Simulation summary

a free-standing (011) film of 8 cation layers cut from antipolar orthorhombic (Pbca) Hf0.5Zr0.5O2, indexed on a 10.0 × 5.2 × 5.1 Å cell, Hf and Zr in alternate planes, with 6 H2O taken up on each face per 73 Å² cell
functional: r2SCAN+rVV10
remark: not checked against measurements; some molecules are loosely bound and turn easily; sensitive to the arrangement of H
mean cation Bader charge in cation layer 7 (counted from the face with the higher vacuum level): 2.67 e
mean cation Bader charge in cation layer 8 (counted from the face with the higher vacuum level): 2.68 e